First-principles data

| compound | case | functional | remark | result |
|---|---|---|---|---|
| CH3CC* → CH2CC* + H* on the Si-terminated (10-11) surface of hexagonal MoSi2 | - | rev-vdW-DF2 | - | C-H distance in the transition state (breaking bond) 1.69 Å; magnitude of the transition state's imaginary frequency (rigid slab) 1194 cm-1; net Bader charge on the adsorbate in the transition state -2.54 e; zero-point correction to the forward barrier -0.20 eV |
| carbon substituting for silicon with added hydrogen close to the interface of SiO2 with the (0001) and (000-1) faces of 4H-SiC | 0.8 Å into the 4H-SiC from interface 1, the Si face, (0001), of 4H-SiC against SiO2 | r²SCAN | one site in one model; the passivant doesn't stay bonded at the defect; not checked against measurements | binding energy (positive if bound) relative to a free H atom (charge 0 before and after) 2.70 eV; binding energy (positive if bound) relative to a free H atom (Fermi level at mid-gap of 4H-SiC) 2.70 eV |
| an isolated pair of neutral Li and Be atoms | lowest electronic state found, relative to the separate atoms | scalar-relativistic LDA | not checked against measurements | interaction energy (0.05 Å apart) 2668.9 eV; interaction energy (0.07 Å apart) 1734.7 eV; interaction energy (0.1 Å apart) 1069.6 eV; interaction energy (0.125 Å apart) 777.9 eV; interaction energy (0.15 Å apart) 594.2 eV; interaction energy (0.2 Å apart) 379.6 eV |
| wurtzite GaN with Mg on 4.17% of the cation sites and O on 4.17% of the anion sites | stress-free, one quasi-random Ga46Mg2N46O2 cell, single domain | r2SCAN+rVV10 | not checked against measurements | elastic constant C11 352 GPa; elastic constant C12 135 GPa; elastic constant C13 99 GPa; elastic constant C33 384 GPa; elastic constant C44 93 GPa |